Simulation summary

Crystal, Space group, Functional, Result
CaWBO5, C2/c, r2SCAN+U, EFG tensor eigenvalue V_zz for Ca 6.88 ×10²¹ V/m²; electric field gradient asymmetry η at the calcium nucleus 0.63; magnitude of C_Q(Ca) 6.78 MHz; highest ν_NQR(Ca) 1.39 MHz; EFG tensor eigenvalue V_zz for W -21.3 ×10²¹ V/m²; electric field gradient asymmetry η at the tungsten nucleus 0.40
rhombohedral InAg16Sr2, "R3m, no. 160", r²SCAN, EFG tensor eigenvalue V_zz for In -2.34 ×10²¹ V/m²; electric field gradient asymmetry η at the indium nucleus 0.00; magnitude of C_Q(In) 43.6 MHz; highest ν_NQR(In) 7.27 MHz